Computed values

[RPBE on rescaled rev-vdW-DF2 geometries] one indium atom incorporated on the cobalt sublattice of CoSi2 at 0.7 Å below the silicon-terminated (111) face, In relaxes off the site (remark: the same calculation in rev-vdW-DF2 missed its lab check on pure metals; the thin clean slab is slightly more stable with its upper planes slid): reaction energy for substituting In for Co, consuming InH3(g) and releasing 3/2 H2(g) and ferromagnetic Co(s) = -0.40 eV
[PBE0-D3(BJ)] gas-phase reaction Zr(NMe2)4(NCMe) → Zr(NMe2)4 + MeCN, NCMe: acetonitrile: reactant Zr-N distance to the leaving group = 2.524 Å, Σ(Wiberg-Mayer bond orders) to the leaving ligand = 0.22, relaxed bond force constant k_relaxed for the bond that dissociates = 38 N/m, atoms-in-molecules (AIM) charge on the leaving ligand in the reactant = 0.01 e, non-ZPE-corrected dissociation energy to fragments in their unrelaxed geometries = 54 kJ mol⁻¹